Calculated properties

We ran LAK on r2SCAN geometries on an In atom (bonded to 5 O; 3.64 Å from the defect) at interstitial H (charge -1; as a hydroxyl; nearest metals In at 2.3 Å, Zn at 2.4 Å, Zn at 2.6 Å, In at 2.7 Å and Zn at 2.7 Å) in amorphous In-Zn mixed oxide with a molar In-to-Zn ratio of 1:3 (remark: such values missed their lab check, which had only other elements; a learned potential made the glass; it may ionize in a larger cell; metals trap two of the electrons, and in HSE06 such forms are almost never as stable as charge +1) and found that its C_Q (e²qQ/h) of ¹¹⁵In is 178 MHz.